Simulation summary

DFT-LDA run on polar orthorhombic (Pca21) ZrO2 with Cd on 6.25% of the cation sites and compensating vacancies on 3.12% of the O sites, stress-free, one quasi-random Zr30Cd2O62 cell, uniform polarization reversal with oxygen crossing the cation planes, through Pbcm (remark: not checked against measurements) finished: switching barrier E_b = 128.4 meV per formula unit, reaction energy of polarization switching, E_final − E_initial, without dopant rearrangement = 0.3 meV per formula unit, spontaneous polarisation along c, taken as half the switched charge = 62.7 μC cm⁻²
DD-RSH-CAM run on ZrO2 [Pca21], Rh on Zr's site finished: ZPL position for hole capture by a center of charge -2 = 4.06 eV, lattice reorganization energy λ (h⁺ capture, initial q = -2) = 1.55 eV, avg. phonon energy (h⁺ capture at q = -2) = 54 meV, lower bound to the Huang-Rhys S factor for hole capture at a centre in charge state -2 = 28.8, classical hole capture barrier from the configuration coordinate diagram (initial charge -2) = 1.02 eV, free-to-bound emission peak (radiative hole capture, initial q = -2) = 2.51 eV
DFT (PBEsol) run on polar Pca2₁ ZrO₂ with cation-site fractions of 12.5% In and 12.5% Nb, stress-free, single Zr₂₄In₄Nb₄O₆₄ special quasirandom structure, collective polarization reversal through the Pbcm intermediate with oxygen crossing the cation planes (remark: the same calculation in r2SCAN+rVV10 missed its lab check; real films switch at far lower fields) finished: intrinsic coercive field from max. dE/dP along the path, forward switching = 15.0 MV/cm, intrinsic coercive field from the maximum slope of the switching path, backward = 13.4 MV/cm
LAK run on Al₂Ni₆Y₃ [Im-3m], r2SCAN-relaxed structure finished: ρ₀λ figure of merit in the constant-mean-free-path approximation = 27.8 ×10⁻¹⁶ Ω m²
B3LYP-D4/C-PCM run on first transition state in the aqueous cleavage of the Si-N bond of Si(OH)2-NH in the ring Si(OH)2NH(SiH2NH)3 (a cluster model of silicon nitride) by F⁻, 3 further explicit waters, etchant at 1 mol/L, associative path; at this point: Si-F forms finished: Si–N_LG distance (LG: leaving group) = 1.734 Å, magnitude of the imaginary wavenumber = 51 cm^-1, length of the forming Si–F bond = 2.344 Å, forming bond–leaving group bond angle = 77 degrees
HSE06 (relaxed in HSE06) run on N on O's site in amorphous In-Ga-Zn oxide (In:Ga:Zn = 5:1:3), at an O site originally bonded to Zn at 1.91 Å, Zn at 1.98 Å, In at 2.16 Å, In at 2.23 Å (remark: a learned potential made the glass; not checked against measurements, and a related check on crystals missed; one site in one model) finished: O vacancy filling energy relative to ½N₂ (q = +2 empty, q = -1 filled, E_F at the CBM, negative if exothermic) = 0.51 eV
RPBE//PBE0-D3(BJ) run on gas-phase reaction RhF3 → RhF2 + F (remark: not checked against measurements) finished: enthalpy of reaction at 298 K = 283.1 kJ/mol
r2SCAN meta-GGA run on low quartz (silica), B_Si-P_Si pair, charge 0, C1 symmetry, local vibrational mode: the 5th highest of 6, in a phonon gap (remark: its lab check passed, but had no case like this) finished: isotopic shift Δν in the harmonic approximation (¹⁰B relative to ¹¹B at the B atom of the defect) = 8.3 cm^-1